DFT results

| Formula | Symmetry | Functional | Computed band gap [eV] |
|---|---|---|---|
| rhombohedral Ag2TaNbO6 | R-3 | HSE06@PBE | 3.42 |